compound & space group & system & theory & result \\
\hline
Ge$_{5}$Nb$_{2}$SiTa & C2 & +2.4% (001) biaxial strain, out-of-plane dimension fixed & HSE06 & near-Fermi-level density of states (DOS, window half-width ≈ 0.2 eV) 0.318 states/eV per atom; strain-induced change in total energy 20.96 meV per atom; average in-plane stress (σ$_{xx}$ + σ$_{yy}$)/2 (tensile > 0) 8.376 GPa \\
RuPt6Ni & P4/mmm & - & MS0 & near-Fermi-level density of states (DOS, window half-width ≈ 0.2 eV) 1.114 states/eV per atom; electron spin polarization in an energy window around E$_{F}$ -5.15 %; maximum site-projected spin moment 0.986 μ_B \\